Computed values

HSE06 ΔSCF on r²SCAN geometries gives an In atom (with a share of the trapped electrons; neighbours O at 2.08, 2.19 and 2.24 Å; nearest metal Zn at 2.59 Å; 1.79 Å from the defect) at an O vacancy (charge 0; the missing O was bonded to 2 In and 1 Zn; nearest metals In at 1.8 Å, Zn at 2.2 Å, In at 2.5 Å, Ga at 3.3 Å and In at 3.6 Å) in amorphous InGaZnO4 of low density (4.75 g/cm³) (remark: not checked against measurements; a learned potential made the glass; includes a lasting rearrangement of the glass) an In 3d binding energy relative to the average for indium in the defect-free film of -0.16 eV.
LAK ΔSCF on r²SCAN geometries gives an In atom (with a share of the trapped electrons; neighbours O at 2.07, 2.13, 2.14 and 2.40 Å; nearest metal In at 2.85 Å; 2.9 Å from the defect) at interstitial H (charge -1; as a hydroxyl; nearest metals In at 2.7 Å, In at 2.8 Å, In at 2.9 Å, In at 3.0 Å and In at 3.1 Å) in amorphous In2O3 (remark: not checked against measurements; a learned potential made the glass; it may ionize in a larger cell; metals trap two of the electrons, and in HSE06 such forms are almost never as stable as charge +1; without the cell's charged background, about 0.2 eV higher per unit of positive charge) an In 3d binding energy relative to the average for indium in the defect-free film of -0.36 eV.